Simulation summary

amorphous InGaZnO4, O atom (bonded to 1 In, 1 Ga and 1 Zn; 2.83 Å from the defect) at an O vacancy holding one H (charge -1; as H on metal; the missing O was bonded to 2 Ga and 1 Zn; nearest metals Zn at 1.6 Å, Ga at 1.8 Å, Ga at 1.9 Å, Zn at 3.2 Å and In at 3.3 Å) / r2SCAN (remark: not checked against measurements; a learned potential made the glass; it may ionize in a larger cell; metals trap two of the electrons, and in HSE06 such forms are almost never as stable as charge +1; without the cell's charged background, about 0.2 eV higher per unit of positive charge; with the core hole its sign may differ) / O 1s BE shift (initial state only) vs. mean O BE of the defect-free film -0.24 eV / initial-state O 1s core-level binding energy shift relative to the same atom in the defect-free structure -0.17 eV